a water molecule added to amorphous indium–gallium oxide (In:Ga = 3:1), either intact or as two hydroxyl groups (at a site beside a void where it rests at charge 0 as two hydroxyls, with O bonded to In at 2.06 Å, In at 2.16 Å, and O bonded to In at 2.17 Å, In at 2.21 Å) was studied in HISS (remark: a learned potential made the glass; not checked against measurements, and a related check on crystals missed; one site in one model; includes a lasting rearrangement of the glass), where its energy of two hydroxyls relative to the intact molecule equals -0.63 eV.

a water molecule added to amorphous gallium–zinc oxide (Ga:Zn = 5:1), either intact or as two hydroxyl groups (at a site beside a void where it rests at charge 0 as a whole molecule, with O bonded to Ga at 2.14 Å) was studied in DFT-r2SCAN (remark: a learned potential made the glass; not checked against measurements, and a related check on crystals missed; one site in one model), where its energy of two hydroxyls relative to the intact molecule equals 0.11 eV.

Within DFT-r2SCAN, one added water molecule (whole or as two hydroxyls) in amorphous In-Ga-Zn oxide (In:Ga:Zn = 1:1:4) (mean over sites beside voids) (remark: a learned potential made the glass; not checked against measurements, and a related check on crystals missed) is found to have an energy of two hydroxyls relative to the intact molecule of -0.52 eV.